| crystal | case | theory | atomic charge of Cu from Bader analysis [e] | total ligand charge from Bader analysis [e] | displacement of the Cu atom toward the vacuum [Å] | minimum bond length of the Cu atom to the surface [Å] | number of remaining Cu–surface bonds |
|---|---|---|---|---|---|---|---|
| Cu(111) with a single adatom | added Cu atom (originally bonded to 3 Cu) carrying 1 I and 1 PMe3, 1.37 nm^2 surface supercell | r2SCAN+rVV10 | 0.18 | -0.12 | 0.11 | 2.41 | 3 |